Calculated properties

Ba2 Cl3 I1 [P-4m2]
functional: r²SCAN+rVV10 shifted to the HSE06 gap
refractive index in the long-wavelength limit: 1.77
ε_inf: 3.12
refractive index at 589 nm: 1.80
long-wavelength birefringence: 0.007
refractive-index anisotropy at 589 nm: 0.007
Abbe number (νd): 36

sodium technetium bromide (NaTcBr5) [C2/c]
functional: r²SCAN+rVV10 shifted to the HSE06 gap
refractive index in the long-wavelength limit: 2.36
ε_inf: 5.56
refractive index at 589 nm: 2.76
long-wavelength birefringence: 0.084
refractive-index anisotropy at 589 nm: 0.380
energy at which direct absorption first reaches 1 per micrometre: 1.84 eV

strontium tin selenide (SrSn3Se4) [Pm]
functional: r²SCAN+rVV10 shifted to the HSE06 gap
refractive index in the long-wavelength limit: 3.63
ε_inf: 13.2
refractive index at 589 nm: 4.49
long-wavelength birefringence: 0.389
refractive-index anisotropy at 589 nm: 0.710
energy at which direct absorption first reaches 1 per micrometre: 1.00 eV

yttrium zinc arsenide (YZn3As3) [Pnma]
functional: r²SCAN shifted to the HSE06 gap
refractive index in the long-wavelength limit: 3.88
ε_inf: 15.0
refractive index at 589 nm: 4.77
long-wavelength birefringence: 0.216
refractive-index anisotropy at 589 nm: 0.920
energy at which direct absorption first reaches 1 per micrometre: 1.09 eV

CsN3O4 (cesium dinitramide) [Pca21]
functional: r²SCAN shifted to the HSE06 gap
refractive index in the long-wavelength limit: 1.67
ε_inf: 2.78
refractive index at 589 nm: 1.71
long-wavelength birefringence: 0.093
refractive-index anisotropy at 589 nm: 0.113
Abbe number (νd): 24

InAlSb2 [R3m]
functional: r²SCAN+rVV10 shifted to the HSE06 gap
refractive index in the long-wavelength limit: 3.39
ε_inf: 11.5
refractive index at 589 nm: 4.34
long-wavelength birefringence: 0.023
refractive-index anisotropy at 589 nm: 0.065
energy at which direct absorption first reaches 1 per micrometre: 1.27 eV

lithium tin selenide (Li4Sn3Se8) [R-3m]
functional: r²SCAN shifted to the HSE06 gap
refractive index in the long-wavelength limit: 2.69
ε_inf: 7.25
refractive index at 589 nm: 2.95
long-wavelength birefringence: 0.188
refractive-index anisotropy at 589 nm: 0.186
energy at which direct absorption first reaches 1 per micrometre: 1.49 eV

H2 Mg3 O10 S2 [P43212]
functional: r²SCAN shifted to the HSE06 gap
refractive index in the long-wavelength limit: 1.56
ε_inf: 2.44
refractive index at 589 nm: 1.57
long-wavelength birefringence: 0.015
refractive-index anisotropy at 589 nm: 0.015
Abbe number (νd): 90

Br1 Cl1 F2 Rb4 [Imma]
functional: r²SCAN+rVV10 shifted to the HSE06 gap
refractive index in the long-wavelength limit: 1.55
ε_inf: 2.39
refractive index at 589 nm: 1.56
long-wavelength birefringence: 0.004
refractive-index anisotropy at 589 nm: 0.004
Abbe number (νd): 52

Li4Fe3TeO12 [P2]
functional: r²SCAN+U shifted to the HSE06 gap
refractive index in the long-wavelength limit: 2.72
ε_inf: 7.38
refractive index at 589 nm: 3.20
long-wavelength birefringence: 0.369
refractive-index anisotropy at 589 nm: 0.552
energy at which direct absorption first reaches 1 per micrometre: 1.64 eV

sodium strontium yttrium fluoride (NaSr2YF8) [I-4m2]
functional: r²SCAN shifted to the HSE06 gap
refractive index in the long-wavelength limit: 1.46
ε_inf: 2.12
refractive index at 589 nm: 1.46
long-wavelength birefringence: 0.002
refractive-index anisotropy at 589 nm: 0.002
Abbe number (νd): 100

rubidium iron palladium fluoride (RbFePdF6) [P312]
functional: r²SCAN+U shifted to the HSE06 gap
refractive index in the long-wavelength limit: 1.50
ε_inf: 2.26
refractive index at 589 nm: 1.52
long-wavelength birefringence: 0.056
refractive-index anisotropy at 589 nm: 0.065
Abbe number (νd): 34

BaYCuTe3 [Cmcm]
functional: r²SCAN+rVV10 shifted to the HSE06 gap
refractive index in the long-wavelength limit: 2.82
ε_inf: 7.98
refractive index at 589 nm: 3.24
long-wavelength birefringence: 0.093
refractive-index anisotropy at 589 nm: 0.098
energy at which direct absorption first reaches 1 per micrometre: 1.90 eV

PbZrF6 (lead hexafluorozirconate) [Fm-3m]
functional: r²SCAN shifted to the HSE06 gap + SOC
refractive index in the long-wavelength limit: 1.48
ε_inf: 2.18
refractive index at 589 nm: 1.49
Abbe number (νd): 44
energy at which direct absorption first reaches 1 per micrometre: 6.29 eV
theoretical onset–gap separation (E_onset − E_gap): 0.00 eV

AuAlTe2 [P-1]
functional: r²SCAN+rVV10 shifted to the HSE06 gap
refractive index in the long-wavelength limit: 3.06
ε_inf: 9.35
refractive index at 589 nm: 3.72
long-wavelength birefringence: 0.356
refractive-index anisotropy at 589 nm: 0.800
energy at which direct absorption first reaches 1 per micrometre: 2.06 eV

barium tin oxide (BaSn2O3) [Imma]
functional: r²SCAN shifted to the HSE06 gap
refractive index in the long-wavelength limit: 2.32
ε_inf: 5.37
refractive index at 589 nm: 2.51
long-wavelength birefringence: 0.303
refractive-index anisotropy at 589 nm: 0.301
energy at which direct absorption first reaches 1 per micrometre: 1.46 eV